Q: What does PBEsol give for a single Mg atom adsorbed on Mg(0001) (remark: the same calculation in r2SCAN+rVV10 missed its lab check on barriers)?
A: The hopping diffusion barrier in the easiest direction is 0.015 eV.

Task: estimate the RPBE result for a single Cu adatom on Mo(110) with Sn in a quarter of its top layer (remark: not checked against measurements; the added element's arrangement is assumed).
Answer: hopping diffusion barrier in the easiest direction 0.563 eV

Q: What does r2SCAN+rVV10 give for a single Mo adatom on Cu(100) (remark: this method missed its lab check on barriers)?
A: The hopping diffusion barrier in the easiest direction is 0.429 eV and the barrier for exchange with a surface atom is 0.941 eV.

Task: estimate the RPBE result for a single Cu adatom on Ru(0001) with a quarter monolayer of S (remark: not checked against measurements; the added element's arrangement is assumed).
Answer: hopping diffusion barrier in the easiest direction 0.252 eV